{"compound": "Rb₂Sr(TeO₃)₂", "space_group": "R-3m", "method": "DFT (r2SCAN)", "formation energy [eV/atom]": -1.81}
{"compound": "Ac₆PuO₁₂", "space_group": "R-3", "method": "DFT (r2SCAN)", "formation energy [eV/atom]": -3.52}